formula; space group; case; functional; remark; average Poisson strain [%]
Tl4CdP4Se; #160; +1.2% uniaxial strain along [1-100]; DFT (r2SCAN); -; -0.344
Ge6Se5Te; #12; +3% uniaxial strain along [100]; DFT (r2SCAN); doubtful: the cells may differ in a second way, such as a distortion that only some of them made, so their differences needn't come from the stated change; -1.152
chalcopyrite ZnGeP2; -; +1% uniaxial strain along [110]; hybrid DFT (HSE06); -; -0.223
Co-Ni compound Co3Ni; #194; -2.4% uniaxial strain along [1-100]; DFT-PBEsol; -; 0.703
Ti-Mo-Fe compound Ti6MoFe; #139; +2.25% uniaxial strain along [001]; DFT (r2SCAN); -; -0.583
zinc selenide ZnSe; #186; -2.4% uniaxial strain along [11-20]; DFT-PBEsol; -; 0.715
NaAlSe2; I-42d; -1.6% uniaxial strain along [110]; hybrid DFT (HSE06); -; 0.734
In5AlP2As4; P4mm; +2% uniaxial strain along [110]; DFT-PBEsol; -; -0.374